Simulation summary

Q: What does PBE give for SrPbGe2O6 (P4/mmm) (remark: doubtful: it includes the strain energy of another functional's geometry)?
A: The ΔHf is -1.70 eV/atom.